r2SCAN meta-GGA gives YPd2Ge2 (space group P4/nmm) a states at the Fermi level of 0.48 per eV per atom.

r2SCAN meta-GGA predicts that Mg2Rh2Al (space group P4/mbm) has a states at the Fermi level of 0.23 per eV per atom.

r²SCAN+rVV10 gives Ba2Sb2As (space group Immm) a states at the Fermi level of 0.40 per eV per atom.

r2SCAN meta-GGA gives CrCo5As (space group P4/mmm) a states at the Fermi level of 0.80 per eV per atom.

r2SCAN meta-GGA predicts that W3Ru3Pt2 (space group Pmmm) has a states at the Fermi level of 0.60 per eV per atom.

r2SCAN meta-GGA gives ZrCrFe (space group Amm2) a states at the Fermi level of 0.85 per eV per atom.

r2SCAN meta-GGA predicts that Y2PdIn (space group P4/mmm) has a states at the Fermi level of 0.50 per eV per atom.

r2SCAN meta-GGA predicts that Hf3Co2RhGa3 (space group P-62m) has a states at the Fermi level of 0.65 per eV per atom.

r2SCAN meta-GGA gives CaRh2Sn (space group Fm-3m) a states at the Fermi level of 0.30 per eV per atom.

r2SCAN meta-GGA gives Y2CP (space group P1) a states at the Fermi level of 0.19 per eV per atom.

r2SCAN meta-GGA gives GdRh (space group Pm-3m) a states at the Fermi level of 0.41 per eV per atom.

r2SCAN meta-GGA gives Mg3CuAu4 (space group P4/mmm) a states at the Fermi level of 0.27 per eV per atom.

r2SCAN meta-GGA gives Am3Si4 (space group Immm) a states at the Fermi level of 0.60 per eV per atom.

r2SCAN meta-GGA gives La3MgIr (space group P-1) a states at the Fermi level of 0.87 per eV per atom.

r2SCAN meta-GGA gives Sc6AlBi2 (space group P-62m) a states at the Fermi level of 0.69 per eV per atom.

r2SCAN meta-GGA gives Y6Sc2Zn (space group P42/mnm) a states at the Fermi level of 1.16 per eV per atom.